Computed values

* SiO₂(101) (α-cristobalite) with a surface hydroxyl density of 4.9 nm⁻² in the form of single silanols, etch step (*O)2SiF2 + H(g) → (*O)SiHF2 + *O• (H• breaking the Si-O back bond, from the Si side; once the site has reacted with 1 HF), cell area 1.63 nm²: HSE06-D3(BJ)//r2SCAN+rVV10 with a ωB97M-V cluster correction (remark: r2SCAN+rVV10 missed its lab check on barriers; semilocal DFT tends to lower or remove radicals' barriers) intrinsic activation energy (relative to the adsorbed reactant) 2.67 eV, transition-state energy vs. reactants at infinite separation 2.66 eV, reverse activation barrier, E_a,rev 0.80 eV, overall activation energy, taken as the largest climb from any state to a later one 2.67 eV
* 2×1-reconstructed clean Si(001), reaction GeH3C4H9(g) → GeH2C4H9* + H* (dissociative adsorption) at the two atoms of one dimer (bare Si and bare Si), surface supercell of 2.36 nm²: HSE06-D3(BJ)//r2SCAN+rVV10 (remark: r2SCAN+rVV10 missed its lab check on barriers) activation barrier from the adsorbed state 0.32 eV, saddle-point energy relative to the separated reactants -0.70 eV, barrier for the reverse reaction 2.14 eV